Computed values

[DFT-LDA] orthorhombic ordered GaSb0.5P0.5 [Pmc2_1, orthorhombic] (remark: doubtful: it includes the strain energy of another functional's geometry): energy of mixing from GaP and GaSb in the P63mc structure = 39.47 meV/atom